Ba2FeLaO6 [Fm-3m]; AM05 (remark: not the ground state); largest spin moment on one atom 2.354 μB
Ba2ErO6P [Fm-3m], +1.6% uniaxial strain along [110]; BLYP+U; largest spin moment on one atom 2.941 μB
CuF3 [C2/m]; PBE0; largest spin moment on one atom 1.282 μB
Ca5O6V [C2/m], +2% uniaxial strain along [010], other dimensions held; PBEsol (remark: not the ground state); largest spin moment on one atom 2.258 μB; energy relative to the unstrained cell 3.535 meV/atom; uniaxial stress, positive in tension 4.378 GPa
F6FeMg [R-3], +0.8% biaxial strain in the (0001) plane; HSE06; largest spin moment on one atom 3.578 μB
Ba2MnO8ReSr [R3m]; HISS; largest spin moment on one atom 1.672 μB
Cl4GaMoO [C2]; LDA; largest spin moment on one atom 0.730 μB
AuFeI4 [I-4], on the lattice of AgFeI4; HSE06; largest spin moment on one atom 3.831 μB
Ba2Er2O5 [C2/m], +2.25% biaxial strain in the (010) plane; HSE06; largest spin moment on one atom 2.961 μB
LiLu2O6Ru [P21/c], -1.6% uniaxial strain along [010]; PBEsol; largest spin moment on one atom 1.620 μB; energy relative to the unstrained cell 1.451 meV/atom; uniaxial stress, positive in tension -2.693 GPa
Ba2MoCuN [P4/mmm]; r2SCAN (remark: doubtful: the result may have an error that comes from the set-up or the analysis); largest spin moment on one atom 1.091 μB
GdOF [R-3m]; PBEsol+SOC; largest spin moment on one atom 6.743 μB; largest orbital moment on one atom, in size 0.016 μB
Ag2MnGeS4 [I-4]; HLE17; largest spin moment on one atom 4.461 μB
MnSiO3 [R-3], -0.8% biaxial strain in the (0001) plane; r2SCAN+rVV10; largest spin moment on one atom 4.477 μB
Al3Ca4CoO10 [C2]; r2SCAN; largest spin moment on one atom 1.738 μB; energy of mixing from Ca2Al2O5 and Ca2Co2O5 in the Ima2 structure 8.578 meV/atom
CdMn2SnO6 [R3]; PBEsol; largest spin moment on one atom 3.808 μB
SrRuTeO6 [P312], at 20 GPa; vdW-DF2; largest spin moment on one atom 1.437 μB
Mg4MnSe2Te3 [Imm2]; r2SCAN+rVV10 (remark: not the ground state); largest spin moment on one atom 4.548 μB
CoZn [Pm-3m]; WC (remark: doubtful); largest spin moment on one atom 0.667 μB
HgMn3S3Te [Pmm2]; HSE06 (remark: not the ground state); largest spin moment on one atom 4.569 μB
MnO6Sr2Te [Fm-3m]; BEEF-vdW (remark: not the ground state); largest spin moment on one atom 4.406 μB
Fr2Mn2BrCl5 [Amm2]; r2SCAN (remark: not the ground state); largest spin moment on one atom 4.555 μB
Br6FeIn [P-1]; r2SCAN+rVV10 (remark: doubtful: the result may have an error that comes from the set-up or the analysis); largest spin moment on one atom 3.929 μB
BrSeV [P21/m]; r2SCAN+D3(BJ); largest spin moment on one atom 1.962 μB